r²SCAN+rVV10 gives the reaction Ge-S + HF → Ge-F + H-S of one molecule with one Ge-S bond in amorphous-phase GeS2 (at one 2.14 Å bond picked for a low product, with the attacked Ge bonded to 3 S, and the leaving S to 2 Ge at an angle of 100° to the bond, in the product) (remark: a learned potential made the glass; the molecule splits at another bond first; the attacked bond doesn't fully break) a Bader charge on Ge at the site of attack of 1.69 e, a leaving S Bader charge of -0.35 e, a Bader charge on the F atom of the molecule of -0.71 e and a Bader charge on the transferred H atom of 0.08 e.
r²SCAN+rVV10 gives the reaction Ge-O + HF → Ge-F + H-O of one molecule with one Ge-O bond in amorphous-phase GeO2 (pre-reaction complex at a representative 1.75 Å Ge–O bond, attacked Ge coordinated by 4 O, leaving O by 2 Ge at 132° to that bond) (remark: a learned potential made the glass) a Bader charge on Ge at the site of attack of 2.50 e, a leaving O Bader charge of -1.26 e, a Bader charge on the F atom of the molecule of -0.79 e and a Bader charge on the transferred H atom of 0.76 e.